In5AsSb4 (space group R-3m), (11-20) surface, 6.3 Å film; PBEsol; mean nearest-neighbour distance: 2.916 angstrom; film thickness measured between the outermost atomic centers: 5.655 angstrom; minimum distance between any two atoms: 2.697 angstrom
Ir2Ti (space group Cmmm), (010) slab, t_film = 11.8 Å; r2SCAN; mean nearest-neighbour distance: 2.665 angstrom; film thickness measured between the outermost atomic centers: 9.787 angstrom; minimum distance between any two atoms: 2.634 angstrom
NiIrBaAs2 (space group I-4m2), (100) slab, t_film = 10.0 Å; r2SCAN; mean nearest-neighbour distance: 2.536 angstrom; film thickness measured between the outermost atomic centers: 8.838 angstrom; minimum distance between any two atoms: 2.279 angstrom
GaScN2 (space group C2/m), (010) slab, t_film = 6.2 Å; r2SCAN (remark: doubtful: the cells may differ in a second way, such as a distortion that only some of them made, so their differences needn't come from the stated change); mean nearest-neighbour distance: 1.963 angstrom; film thickness measured between the outermost atomic centers: 5.369 angstrom; minimum distance between any two atoms: 1.894 angstrom